Task: estimate the hybrid DFT (HSE06) result for Au2SiS3 [Cc, No. 9].
Answer: computed energy band gap 2.71 eV